First-principles data

r²SCAN run on Zr5N2 (zirconium nitride) (space group P-1), Ti substitutional on Zr (site 2 of 3), site fraction 1/20 finished: electronic DOS in a window of about ±0.4 eV centered on the Fermi energy = 0.633 states/eV per atom